## HgAg2SiTe4 (Pmn21)
r²SCAN's bands fitted to HSE06's (with spin-orbit coupling) results
input bandgap (HSE06+SOC): 0.60 eV

## AlBe6CuLi (I41md)
r²SCAN results
mean atomic volume: 9.5 Å^3/atom

## wayneburnhamite (Pb3Ca2Si3O11), (10-10)-oriented surface
r²SCAN results
surface energy per unit area: 0.76 J/m2

## CrLu2SbO7 (Imma)
r²SCAN+U results
calculated density: 8.22 g/cm3
ΔE vs. competing phases: 0 meV atom⁻¹